Calculated properties

Calculations on BiCoS [#198] with HSE06 yield a calculated energy gap of 0.94 eV.

Calculations on Ag2CdSiO4 [#31] with r2SCAN+rVV10 yield a calculated energy gap of 0.71 eV.

Calculations on purple plague (AuAl2) [#225] with revTPSS yield a ΔEf of -0.34 eV/atom. When AuAl2 (Fm-3m) is measured, the formation enthalpy is -30.2 kcal/mol (298 K).

With r2SCAN, we obtain for Sc3AsSe2 [Immm] a bulk modulus B0 of 87 GPa.